First-principles data

The reaction O-H* + SiH3Me → O-SiH2Me* + H2 (first ligand exchange) on amorphous SiO2 with 4.1 OH per nm² (1.45 nm² cell) was studied in HSE06-D3(BJ)//r2SCAN+rVV10 (remark: one patch of a glass that a learned potential made), where its theoretical gap of the thin slab with its surface states (before the step) equals 7.32 eV, its highest occupied level of the slab (before the step, relative to vacuum) equals -9.09 eV, its lowest unoccupied level of the slab (before the step, relative to vacuum) equals -1.78 eV, its theoretical gap of the thin slab with its surface states (at the transition state) equals 5.30 eV, its theoretical gap of the thin slab with its surface states (after the step, with any gaseous product gone) equals 7.08 eV and its highest occupied level of the slab (after the step, with any gaseous product gone, relative to vacuum) equals -8.70 eV.